DFT results

## C2 Cs2 O4 (space group Pbam)
derived from HSE06, and from the study of self-trapping (r²SCAN+rVV10, with the carrier's self-interaction removed), with any spin-orbit correction results
theoretical band gap, with any spin-orbit shift, less the depth of the self-trapped hole's level: 1.82 eV

## Ba5 Nb2 O11 (space group C2/c)
derived from HSE06, and from the study of self-trapping (r²SCAN, with the carrier's self-interaction removed) results
theoretical band gap less the depth of the self-trapped hole's level: 2.16 eV

## Cd8 Hg2 Mg1 Re1 S12 (space group P1)
r²SCAN+rVV10 results
formation energy: -0.58 eV per atom

## Sr2LaAlO5 (space group Ima2)
r²SCAN+rVV10 results
net magnetic moment: 0.00 μB per atom

## (100) F4 In1 O2 Sb1 surface (space group P21/c)
HSE06, as a correction to r²SCAN+rVV10 results
remark: from the mean of two faces 1.5 eV apart
ionisation energy by HSE06: 9.05 eV
electron affinity by HSE06 at the most stable face: 5.94 eV

## Tl4PbCdV6O24 (space group C2/m)
r²SCAN+U results
volume: 14.5 Å³ per atom

## Ti29N30 (space group P-1)
r²SCAN results
shear modulus: 199 GPa
Young's modulus: 485 GPa

## Br1 Ga1 S3 Zr1 (space group R-3)
r²SCAN+rVV10 results
density: 3.50 g/cm³
energy above competing phases: 99 meV/atom
cohesive energy: 4.51 eV/atom

## X2-Tm2SiO5
HSE06 results
remark: 4f levels left out
theoretical band gap: 6.42 eV

## Mn2InSbO6 (space group R3)
r²SCAN+U results
volume: 12.1 Å³ per atom

## Al1 Co3 Fe2 (space group P4/nmm)
r²SCAN results
bulk modulus: 207 GPa

## Bi2 Ge1 O8 W1 (space group P-1)
r²SCAN results
net magnetic moment: 0.00 μB per atom